* α-trisilicon tetranitride, Ta in an interstitial position, in the growth limit that most favours this defect: r2SCAN with HSE06 band edges (remark: further charges may be stable) formation energy with the Fermi level at midgap 6.47 eV